Formula & System & Method & Remark & Result \\
\hline
substitutional Ga on the Si site near the interface of Si$_3$N$_4$ on the polar faces of GaN & 0.8 Å into the amorphous Si3N4 from interface 2, the N face, (000-1), of GaN against Si3N4, at a site bonded to 4 N & HSE06 & one site in one model; the glass itself may hold the carrier; this method missed its lab check & vertical transition level relative to the valence band maximum of GaN, q = 0 → -1 1.76 eV; relaxation energy after the vertical transition from charge 0 to -1 0.94 eV; mass-weighted atomic displacement on charge capture or emission, ΔQ (0/-1) 2.1 amu^½ Å \\
an Al vacancy near the interface of pseudomorphic Al0.5Ga0.5N on GaN(0001) & 4.1 Å into the Al0.5Ga0.5N from interface 1, the Ga face, (0001), of GaN against Al0.5Ga0.5N, at a site bonded to 4 N & HSE06 & one site in one model; a metastable level; the defect moves or rebonds away from this site; a broken-symmetry spin state; this method missed its lab check; includes rebonding & vertical transition level relative to the valence band maximum of GaN, q = +2 → +1 2.79 eV; relaxation energy after the vertical transition from charge +2 to +1 2.00 eV; mass-weighted atomic displacement on charge capture or emission, ΔQ (+2/+1) 10.9 amu^½ Å \\
interstitial H atom near the interface of HfO$_2$ with GaN(0001) & N-face (000$\bar{1}$) GaN/HfO$_2$ interface 2, 2.4 Å on the GaN side, bonded to 1 N in charge state +1, to 3 Ga in charge state -1 & HSE06 & one site in one model; a metastable level; this method missed its lab check; includes rebonding & vertical transition level relative to the valence band maximum of GaN, q = 0 → -1 2.60 eV; relaxation energy after the vertical transition from charge 0 to -1 1.13 eV; vertical transition level relative to the valence band maximum of GaN, q = -1 → 0 0.64 eV; relaxation energy after the vertical transition from charge -1 to 0 0.83 eV; mass-weighted atomic displacement on charge capture or emission, ΔQ (0/-1) 2.8 amu^½ Å \\